Compound & Symmetry & Case & Method & Remark & m_e* [m_0] \\
\hline
Ba2HfS2Se2 & I4/mmm & - & r2SCAN meta-GGA & doubtful & 0.28 \\
MgTe & Cmc21 & - & DFT-LDA & - & 0.16 \\
YHBrI & P-3m1 & - & r2SCAN+rVV10 & doubtful: differences from other cells or methods may come from unequal k-meshes, smearings or other settings & 0.92 \\
LaYSc2Cu4O8 & C2/m & - & DFT (PBEsol) & doubtful: it relaxed to a cell whose proportions differ from the given one's by over 8% & 0.93 \\
GeAsSe & C2/m & - & r2SCAN+D3(BJ) & doubtful & 0.15 \\
GaAl3As3Bi & R3m & - & r2SCAN meta-GGA & - & 0.11 \\
NiO2 & P63mc & sheet, 1 layer & r2SCAN+D3(BJ) & - & 0.99 \\
SnSiS2Te2 & P21 & - & MS0 & - & 0.98 \\